Simulation summary

formula; space group; functional; result
tetragonal Ge1 I2; P42/mnm; DFT-PBE; "density 4.713 g/cm³; mean distance to the nearest neighbour 3.014 Å; lattice constant a 7.221 Å; lattice constant c 4.412 Å; mean distance from the Ge site to its 6 nearest neighbours 3.027 Å"
rhombohedral C1 Mo1 Si1 Ta1; R3m; DFT (r2SCAN); "density 9.707 g/cm³; mean distance to the nearest neighbour 2.275 Å; lattice constant a 3.106 Å; lattice constant c 19.47 Å; mean distance from the Ta site to its 3 nearest neighbours 2.167 Å"